Calculated properties

Within DFT (r2SCAN), Mn3Ge2 (R-3m) is found to have a magnetization M of 0.00 μ_B/atom.
Within r2SCAN shifted to the HSE06 gap + spin-orbit coupling, ordered GeTe₀.₂₅Se₀.₇₅ (R3m) is found to have a calculated absorption onset relative to the band gap of 0.17 eV, a direct optical absorption onset E_onset at 10 μm⁻¹ of 1.07 eV, a 589 nm absorption coefficient due to k-conserving transitions of 69 per μm and a theoretical maximum power conversion efficiency of a 0.5 μm thick solar cell from direct absorption of 3.0 %.
Cs₂Li₂ZrTe₄ (C222) was studied in r2SCAN+rVV10, where its energy spacing of the two uppermost valence bands equals 0.68 eV.
Within r2SCAN+rVV10 shifted to the HSE06 gap, LiAgI₂ (P3m1) is found to have a refractive index extrapolated to infinite wavelength of 1.97, an ε_inf of 3.88, a n(589 nm) of 2.04, a birefringence in the long-wavelength limit of 0.008, a refractive-index anisotropy at 589 nm of 0.005 and an Abbe number of 19.
Within DFT (r2SCAN), CaPd₂In₅ (Immm) is found to have a real relative permittivity (n² − k²) at 633 nm of -14 and an imaginary relative permittivity (2nk) at 633 nm of 21.
Within DFT (r2SCAN), NiRh₂Te₂ (Ibam) is found to have an average Bader volume of Ni of 11.7 Å^3, an average Bader volume of Rh of 16.9 Å^3 and an average Bader volume of Te of 20.7 Å^3.
Within r2SCAN+rVV10, SrHfBr₆ (C2/m) is found to have an average net Bader charge per Sr atom of 1.61 e, an average net Bader charge per Hf atom of 2.33 e and an average net Bader charge per Br atom of -0.66 e.
Ba₂YNbO₆ (Pn3̄) was studied in DFT (r2SCAN), where its Ba 5p PDOS per atom integrated over occupied states equals 5.9, its barium 5p band centre (filled states only, valence band top at zero) equals -10.81 eV, its Y 4d PDOS per atom integrated over occupied states equals 1.3, its yttrium 4d band centre (filled states only, valence band top at zero) equals -2.35 eV, its Nb 4d PDOS per atom integrated over occupied states equals 2.6 and its niobium 4d band centre (filled states only, valence band top at zero) equals -3.21 eV.